First-principles data

trigonal Sn₃GeS₂Se₆ [P3m1], +2.4% uniaxial strain along [1-100], other dimensions held by rVV10 -> lowest ω_opt(Γ) (< 0 if imaginary) 14.55 cm⁻¹